DFT results

Compound, Symmetry, System, Method, Remark, Result
InSbSe, Pm, (010) surface plane, RPBE, -, RPBE ΔE_ads(*O) 0.97 eV; adsorption energy of CO calculated with the RPBE functional -0.07 eV; energy of adsorption of O minus that of CO using the Hammer–Hansen–Nørskov revised PBE (RPBE) functional 1.04 eV
ScYO2, R-3m, -, PBEsol, -, shear modulus μ 56 GPa; Young's modulus of elasticity 145 GPa
AlCo2Si, Fm-3m, (331) surface plane, r2SCAN, -, E_surf 2.23 J/m^2
PbFCl-type PrOCl, -, -, r2SCAN+rVV10, 4f levels left out, calculated Eg 4.98 eV